Computed values

## underdense amorphous InGaZnO4 of density 5.53 g/cm³, O atom (neighbours Ga at 1.83 Å (which has 4 O), Zn at 1.91 Å (4 O), Zn at 1.97 Å (4 O); 2.53 Å from the defect) at an O vacancy (charge 0; the missing O was bonded to 2 In and 2 Zn; nearest metals In at 1.6 Å, In at 1.9 Å, Zn at 2.4 Å, Zn at 3.1 Å and Ga at 3.6 Å)
LAK on r2SCAN geometries results
remark: such values missed their lab check; a learned potential made the glass
¹⁷O quadrupole coupling C_Q (eQV_zz/h): 4.36 MHz
quadrupolar asymmetry parameter ηQ: 0.24

## V_Si near the interface of 4H-SiC with SiO2 on both polar c-plane faces, 3.2 Å into the 4H-SiC from interface 1, the Si face, (0001), of 4H-SiC against SiO2
HISS results
remark: one site in one model; shallow levels aren't counted; the defect moves or rebonds away from this site
lowest-formation-energy charge state with the Fermi level at the valence band edge of 4H-SiC: 2 e
q(EF = EC), 4H-SiC: -3 e

## amorphous gallium zinc oxide with an atomic Ga:Zn ratio of 1:1, Ga atom (bonded to 4 O; 3.68 Å from the defect) at an O vacancy (charge +2; the missing O was bonded to 1 Ga and 2 Zn; nearest metals Ga at 1.8 Å, Zn at 2.1 Å, Zn at 2.2 Å, Ga at 3.2 Å and Zn at 3.5 Å)
DFT (r2SCAN) results
remark: not checked against measurements; a learned potential made the glass; without the cell's charged background, about 0.2 eV higher per unit of positive charge; with the core hole its sign may differ
initial-state chemical shift of the Ga 1s binding energy from its mean in the defect-free film: -0.39 eV
Ga 1s binding energy shift in the initial-state approximation, relative to the same atom without the defect: -0.29 eV

## 4H-SiC in P6_3mc, hexagonal, interstitial gold, net spin 1 μB at charge 0 and 0 μB at charge -1, in a metastable form at charge 0
HISS + one-dimensional multiphonon theory with HSE06 coupling results
remark: one charge is never the lowest (negative U); such values missed their lab check badly, and real capture can be far faster
direct multiphonon electron capture cross-section at room temperature, charge state 0: 8e-17 cm²

## ZrN in Fm-3m, randomly placed C atoms on N sites, 5.8 per 100 lattice sites, or 12% of the N sites
DFT-PBEsol results
typical nearest-neighbour C–C separation: 3.24 Å
typical distance d(C–N) to the closest N atom: 3.22 Å
typical distance d(C–Zr) to the closest Zr atom: 2.27 Å
typical nearest-neighbour N–N separation: 3.21 Å
typical distance d(N–Zr) to the closest Zr atom: 2.28 Å
typical nearest-neighbour Zr–Zr separation: 3.21 Å

## polar Pca2₁ orthorhombic ZrO2, (111) film at +2% biaxial strain, uniform polarization reversal with the polar and spacer layers swapping roles
r2SCAN+rVV10 results
remark: another path to the same state is lower
volume per cation site (TS): 36.05 Å^3
calculated electronic band gap (at the transition state): 4.9 eV

## gas-phase ion-pair formation e⁻ + Si(allyl)F3 → Si(allyl)F2⁺ + F⁻ + e⁻
ωB97M-V//ωB97X-D3(BJ) results
remark: not checked against measurements
thermochemical threshold at 0 K: 10.75 eV

## 2-butyne adsorbed on hydroxylated α-Al2O3(0001), with 15.3 bridging OH per nm², coverage 0.73 per nm², intact
r2SCAN+rVV10 results
remark: not checked against measurements
adsorption energy, defined as E(adsorbate/surface) − E(surface) − E(free adsorbate): -0.55 eV

## reaction Ru(chd)(CO)3* → Ru(cyclo[CH2CHCHCHCHCH])(CO)3* + H* on Ru(0001) precovered with 7.5 CO per nm², 1.59 nm² cell, chd: 1,3-cyclohexadiene
rev-vdW-DF2 results
remark: this method puts whole depositions too far uphill
reaction energy for separately adsorbed reactants and products: 0.19 eV

## aqueous [Cr(SO4)(H2O)5]⁺, octahedral, quartet, ligand bound by 1 sulfuryl O; ligand, in any protonation state: sulfate
ωB97M-V/SMD//B3LYP-D4 with 12 explicit outer waters results
remark: a structure keeps a stray imaginary mode
sum of IAO charges on the outer-shell water molecules: 0.60 e

## O₂Ge≡Ge• centre near the GeO2/Ge(001) interface, model 2, 1.1 Å into the amorphous GeO2 from interface 1, total charge 0, reaction: Ge• + HF → Ge-F + H
DFT (r2SCAN) results
remark: one path at one site in one model; an end point may not be fully relaxed; the path dips below its start; not checked against measurements
EFS − EIS: 1.05 eV

## bixbyite-type In2O3(111) prefluorinated with 3.4 F/nm² in bridge sites, after uptake of 4.5 HF/nm², 1.78 nm² cell
r2SCAN+rVV10 results
remark: a rebuilt layer, which a real surface needn't reach
mean Bader charge per added hydrogen atom bonded to 1 O: 0.64 e
mean length of the H-O bonds formed by added H with O coordination number 1: 0.983 Å